Crystal  Space group  System  Method  Remark  Result
Sc4TiN5  I4/mmm  neutral Sc vacancy (site 1 of 2), 50-atom cell  HSE06  -  DOS near E<sub>F</sub> (about ±0.4 eV) 0.066 states/eV per atom
Sn<sub>4</sub>Cu<sub>3</sub>Ag<sub>9</sub>  #6  neutral H in an interstitial position (H<sub>i</sub>), 32-atom simulation cell  r2SCAN  doubtful: the k-mesh, or the interpolation on it, may be too coarse  DOS near E<sub>F</sub> (about ±0.4 eV) 0.268 states/eV per atom
V<sub>2</sub>Ti<sub>3</sub>ZrSi<sub>6</sub>  #6  neutral antisite Zr on the Ti sublattice (Zr<sub>Ti</sub>) (next to 8 Si, 2 Ti and 2 Zr), 24-atom simulation cell  r2SCAN  -  DOS near E<sub>F</sub> (about ±0.4 eV) 0.587 states/eV per atom
Sn<sub>6</sub>Nb<sub>6</sub>Sr  #191  -  HSE06  -  DOS near E<sub>F</sub> (about ±0.4 eV) 0.385 states/eV per atom
Sn<sub>4</sub>CuAg<sub>3</sub>La<sub>2</sub>  #115  neutral antisite Cu on the Ag sublattice (Cu<sub>Ag</sub>) (5-fold site), 30-atom simulation cell  PBEsol  -  DOS near E<sub>F</sub> (about ±0.4 eV) 0.395 states/eV per atom
GaAg<sub>2</sub>Ca<sub>3</sub>  #123  -  PBEsol  -  DOS near E<sub>F</sub> (about ±0.4 eV) 0.588 states/eV per atom
Al<sub>2</sub>Ga<sub>2</sub>N<sub>3</sub>P  #160  -  HSE06  -  DOS near E<sub>F</sub> (about ±0.4 eV) 0.056 states/eV per atom
PdV<sub>4</sub>S<sub>8</sub>  #119  neutral O in an interstitial position (O<sub>i</sub>), 26-atom simulation cell  r2SCAN  -  DOS near E<sub>F</sub> (about ±0.4 eV) 0.422 states/eV per atom; spin polarisation in the vicinity of the Fermi level 43.68 %; net spin magnetisation per cell 8.893 μB; largest local spin magnetic moment μ<sub>spin</sub> 1.455 μB